Computed values

Task: estimate the MACE-MPA-0 (machine-learned potential) result for Bi2 Ca1 O6 Zr1 (R3).
Answer: formation energy -2.4 eV per atom

Task: estimate the DFT (LDA) result for LaSn2Ge2 (P-3m1).
Answer: density of states within about 0.2 eV of the Fermi level 0.608 states/eV per atom

Task: estimate the DFT-PBEsol result for Cu2 Mg1 Sr1 Zn2 (P-3m1) (remark: without LO-TO splitting).
Answer: highest zone-center phonon 256 cm⁻¹

Q: What does DFT (r2SCAN) give for Pd1 Rh1 (P-3m1)?
A: The density of states within about 0.2 eV of the Fermi level is 1.850 states/eV per atom, the mean Fermi velocity is 2.682 10⁵ m/s, the Drude plasma energy (mean over directions) is 6.214 eV, the Drude plasma energy (in the basal plane) is 6.377 eV, the Drude plasma energy (along c) is 5.876 eV and the resistivity times mean free path, ρλ (mean over directions) is 5.576 10⁻¹⁶ Ω m².

Task: estimate the DFT-PBEsol result for Ba7 Si16 Sr1 (Pm).
Answer: bulk modulus 36 GPa

Task: estimate the r²SCAN+D3(BJ) result for Al1 Cu1 Pd1 Rh1 (F-43m) (+3% biaxial strain in the (111) plane, other dimensions held).
Answer: density of states within about 0.2 eV of the Fermi level 0.262 states/eV per atom, mean Fermi velocity 6.649 10⁵ m/s, energy relative to the unstrained cell 32.31 meV/atom and mean in-plane stress, positive in tension 12.25 GPa

Task: estimate the DFT (r2SCAN) result for La1 O2 (I4/mmm).
Answer: resistivity times mean free path, ρλ (in the basal plane) 149.8 10⁻¹⁶ Ω m² and resistivity times mean free path, ρλ (along c) 4.106 10⁻¹⁶ Ω m²

Task: estimate the DFT-PBEsol result for Al1 Ga1 Sb2 (R3m) (remark: without LO-TO splitting).
Answer: highest zone-center phonon 317 cm⁻¹